Crystal & Symmetry & Functional & Remark & E_form [eV per atom] \\
\hline
Re2S3Se & Pm & rev-vdW-DF2 & doubtful: it includes the strain energy of another functional's geometry & -0.4 \\
Rb₂PbSnI₆ & P4/mmm, #123 & PBE & - & -1.0 \\
Ir2GaAs & P-6m2 & PET-OMAD-S (machine-learned potential) & - & -0.2 \\
GeBiSbS₄ & I4̄m2, #119 & PBE & - & -0.2 \\